Calculated properties

[HSE06 on r2SCAN geometries] InGaZnO4 in the amorphous phase, In atom (bonded to 5 O at 2.06 to 2.26 Å), defect-free, quenched sample 7 (remark: such values missed their lab check, which had only other elements; a learned potential made the glass; the sign means little, as η is near 1): quadrupole coupling C_Q of ¹¹⁵In = 275 MHz